DFT results

GaAl2Li3S6 (space group Cm)
functional: vdW-DF3-opt1
energy of mixing from LiAlS2 and LiGaS2 in the R3m structure: 0.497 meV/atom

Ga2AlLi3S6 (space group Cm)
functional: HSE06 hybrid DFT
energy of mixing from LiAlS2 and LiGaS2 in the R3m structure: 0.398 meV/atom